Calculated properties

We ran r²SCAN+rVV10 on a (110) slab of monoclinic Ga₂CdHg₃Mg₂Cu₂Te₁₀ (space group C2, no. 5) and found that its surface formation energy is 0.5 J m-2. When a (11̄0) slab of monoclinic TiAlSrNaO₅ (space group C2, no. 5) is calculated with r²SCAN, the surface formation energy is 1.1 J m-2. We ran Meep, on r²SCAN on trigonal BiAl₂Sb₂ (space group P3m1, no. 156) (gap: HSE06, wavelength: 405, period: 100, width: 30, height: 150) and found that its wire grid polarizer contrast ratio at 405 nm is 28.1 dB and its 405 nm transmittance as a wire-grid polarizer is 69 %. When hexagonal Ir₂Ba₃O₉ (space group P6̄m2, no. 187) is calculated with HSE, the formation energy per atom is -1.7 eV per atom. When tetragonal LaSr₃O₄ (space group P4/mmm, no. 123) is calculated with r²SCAN, the average volume per atom is 17 Å³ per atom. When monoclinic ZrLu₂S₅ (space group C2/c, no. 15) is calculated with HSE, the calculated E_g is 2.2 eV. When rhombohedral AlSi₂C₂N (space group R3m, no. 160) (temperature: 300) is calculated with r²SCAN, the κ_L along the highest-κ direction at 300 K (r2SCAN, BTE) is 318.01 W m-1 K-1, the mean κ_lat at 300 K with no phonon–isotope scattering (r2SCAN phonon BTE) is 297.85 W m-1 K-1, the proportion of heat-carrying phonon scattering due to four-phonon interactions in an r2SCAN BTE calculation at 300 K is 1.3 %, the r2SCAN BTE mean free path Λ_50 at 50% thermal conductivity accumulation at 300 K is 454.9 nm, the BTE-calculated LTC along the a axis at 300 K using r2SCAN is 318.01 W m-1 K-1 and the phonon thermal conductivity along b at 300 K from r²SCAN Boltzmann transport calculations is 318.01 W m-1 K-1. We ran r²SCAN+rVV10 on monoclinic Ga₂InN₃ (space group Cc, no. 9) and found that its formation energy per atom is -0.5 eV per atom. When a (101̄2) slab of hexagonal tantalum carbide (space group P6₃/mmc, no. 194) is calculated with r²SCAN, the surface formation energy is 2.4 J m-2. Experiment gives TaC (phase not stated) a mean surface energy of 1.29 J/m² (1373 K). We ran r²SCAN on trigonal Al₂Li₁₅N₂ (space group P3m1, no. 156) and found that its formation energy per atom is -0.3 eV per atom. When a (010) slab of triclinic BONH₂ (space group P1̄, no. 2) is calculated with r²SCAN+rVV10, the surface formation energy is 0.2 J m-2. We ran AMSET without the carriers' screening of phonons (r²SCAN's bands fitted to HSE06's, with spin-orbit coupling) on Mg13HgSi7 (space group R3) (temperature: 300, bands: hse06, carriers: holes, doping: 19) and found that its μ_p at 300 K from AMSET is 189 cm² V⁻¹ s⁻¹, its AMSET-calculated p-type mobility at 300 K along the axis with the second-highest mobility is 186 cm² V⁻¹ s⁻¹, its relative contribution of polar optical phonons to hole scattering in the pure crystal at 300 K is 91 %, its intrinsic hole–polar-phonon scattering rate at 300 K is 23.5 per ps, its hole drift mobility μ computed using AMSET at a carrier density of 10¹⁹ cm⁻³ and 300 K is 122 cm² V⁻¹ s⁻¹ and its p-type conductivity at p = 10¹⁹ cm⁻³ and 300 K (AMSET) is 195 S/cm.